Simulation summary

bare W(110) surface, surface W atom (bonded to H and 10 W; level with the adsorbate-free surface's top heavy atom; one of 2 alike) beside reacted SiH(NMe2)3 (split into C6H18N3Si (on W) and H (on W)), coverage 0.88 per nm² by r2SCAN ΔSCF on r2SCAN+rVV10 geometries (remark: its lab check passed, but had no case like this; other products may be lower) => BE(W 4f7/2) relative to the Fermi edge with single-line experimental calibration 31.15 eV, EB(W 4f7/2) − EB(substrate W 4f7/2) -0.24 eV, W 4f7/2 CLS in the initial-state approximation, relative to the substrate peak -0.12 eV, screening component of the substrate-referenced tungsten 4f7/2 binding-energy shift -0.12 eV